| formula | symmetry | system | method | result |
|---|---|---|---|---|
| CuIn₄Y₅ | #123 | - | HSE | density of states within about 0.2 eV of the Fermi level 0.497 states/eV per atom |
| Bi₂PSn₄(101̄1) surface | #166 | 3.7 Å film | HSE | work function 4.26 eV |
| Ti5Ge3N | P63/mcm | S substituting for N, 1 in 4 | GGA-PBEsol | substitution energy 1.08 eV |
| Cs2PtH4 | P42/mnm | Ag substituting for Pt, 1 in 4 | GGA-PBEsol | net spin moment of the cell 1 μB; largest spin moment on one atom 0.172 μB |